Calculated properties

Q: What does harmonic transition-state theory on optB88-vdW//rev-vdW-DF2 give for *AlBrI → *AlBr + *I on the Al/Sc-terminated Al3Sc(111) facet (remark: the same calculation in rev-vdW-DF2 missed its lab check on barriers)?
A: The log10 k_fwd (s⁻¹) at 200 °C is 11.9, the log10 k_fwd (s⁻¹) at 300 °C is 12.0, the log10 k_fwd (s⁻¹) at 400 °C is 12.1 and the lg(k_rev/s⁻¹) at 300 °C, site-normalised, unit coverages is 10.4.

Task: estimate the HSE06 + Boltzmann transport with a constant mean free path result for Cu5Cs2Se4 in Cmcm (after r2SCAN structural relaxation, unit cell with a < c < b) (remark: the same calculation in r2SCAN missed its lab check; a component's sign depends on the scattering that is assumed; so anisotropic that a polycrystal's value can lie far from the mean; numerically unsure, as it hardly conducts in one direction).
Answer: ordinary Hall effect (OHE) coefficient in a weak a-axis magnetic field at 295 K (negative for electrons) 936 ×10⁻¹⁰ m³/C, ordinary Hall coefficient for B ∥ b and ωcτ ≪ 1 at 295 K (RH < 0 for electrons) 12.9 ×10⁻¹⁰ m³/C, ordinary weak-field Hall coefficient at 295 K with the field along the c axis (negative for electron-like carriers) 13.0 ×10⁻¹⁰ m³/C and ordinary RH at 295 K (low-field limit, directional average, negative if electron-like) 321 ×10⁻¹⁰ m³/C